Computed values

[transition-state theory on ωB97M-V//r²SCAN+rVV10] amorphous SiO2 with 4.1 OH per nm², reaction [C2H3O2]* + HfCp2Me2 → Me* + [C2H3O2]Hf(C5H5)2Me (HfCp2Me2 = bis(cyclopentadienyl)dimethylhafnium) at a full inhibitor layer of acetic acid (bound by AcOH + OH* → C2H3O2* + H2O; 3.4 per nm²), less one molecule per cell,, 1.45 nm² cell, gas at 10 Pa (remark: not checked against measurements; from a constrained structure, not a true saddle; one patch of a glass that a learned potential made; the slab has a lower form; the true top may be higher; with estimated vibrations): log10[k(250 °C)/s⁻¹] for the adsorbed precursor state reacting = -4.8
[transition-state theory on HSE06-D3(BJ)//r²SCAN+rVV10] NH2/NH-terminated amorphous Si3N4 (4.3 NH2/nm², 4.3 NH/nm²), reaction [C5HF6O2]* + Hf(NMe2)4 → NMe2* + [C5HF6O2]Hf(NMe2)3 (Hf(NMe2)4 = tetrakis(dimethylamido)hafnium) at a full inhibitor layer of hexafluoroacetylacetone (enol) (bound by Hhfac + NH2* → C5HO2F6* + NH3; 1.7 per nm²), 1.16 nm² supercell, gas pressure 10 Pa (remark: not checked against measurements; its edge-sharing tetrahedra may be unusually reactive; one patch of a glass that a learned potential made; the slab has a lower form; with estimated vibrations): log10[k(250 °C)/s⁻¹] for the adsorbed precursor state reacting = -14.2
[transition-state theory on optB88-vdW//r²SCAN+rVV10] clean (0001) surface of ruthenium, reaction [C5H14NSi]* + Ru(acac)2(CO)2 → acac* + [C5H14NSi]Ru(acac)(CO)2* (Ru(acac)2(CO)2 = bis(acetylacetonato)dicarbonylruthenium) at a full inhibitor layer of (dimethylamino)trimethylsilane (bound by SiMe3(NMe2) → SiC5H14N* + ½ H2; 1.9 per nm²), 1.57 nm² supercell, gas pressure 10 Pa (remark: not checked against measurements; from a constrained structure, not a true saddle; with estimated vibrations): log10[k(250 °C)/s⁻¹] for the adsorbed precursor state reacting = -28.3
[transition-state theory on HSE06-D3(BJ)//r²SCAN+rVV10] hydroxylated monoclinic HfO2(-111), with 2.3 terminal OH and 2.3 bridging OH per nm², reaction aniline → NHPh* + H* (by N-H scission), 1.31 nm² cell, gas at 10 Pa (remark: r2SCAN+rVV10 missed its lab check on sticking probabilities; the adsorbed and transition states count from slightly different forms of the surface; the reference surface relaxed to a lower form; the surface rearranged as it relaxed; with estimated vibrations): log10[k(250 °C)/s⁻¹] for the adsorbed precursor state reacting = 5.5
[transition-state theory on optB88-vdW//r²SCAN+rVV10] a-Al2O3 with an OH site density of 7.2 sites/nm², reaction HfI4 → HfI3* + I*, 1.11 nm² supercell, gas pressure 10 Pa (remark: r2SCAN+rVV10 missed its lab check on sticking probabilities; includes a surface proton's move; one patch of a glass that a learned potential made; other bonds change too; the slab has a lower form): log10[k(250 °C)/s⁻¹] for the adsorbed precursor state reacting = 10.7